First-principles data

Cl-terminated Si(100)-(2×1) (one Cl per dimer atom), etch step (*Si)2(*SiCl)SiCl + H2O(g) → (*Si)2(*SiCl)Si(OH) + HCl(g) (H2O replacing Cl), 1.18 nm² surface cell | rev-vdW-DF2//r2SCAN+rVV10 (remark: r2SCAN+rVV10 missed its lab check on barriers) | barrier height ΔE‡ above the adsorbed pre-reaction complex 0.76 eV | barrier height relative to the separated reactants 0.42 eV | transition-state energy relative to the adsorbed products 0.26 eV | overall barrier height (greatest energy of any state above any preceding one, desorption steps included) 0.76 eV
dried a-SiO2 with strained, exposed Si sites and 1.4 free OH/nm², reaction Ge2H6 → GeH2(GeH3)* + H* (opening one of the surface's Si-O bonds), 1.45 nm² supercell | ωB97M-V//r2SCAN+rVV10 (remark: r2SCAN+rVV10 missed its lab check on barriers; one patch of a glass that a learned potential made; the slab has a lower form) | barrier height measured from the adsorbed state 0.67 eV | TS energy relative to separated reactants 0.07 eV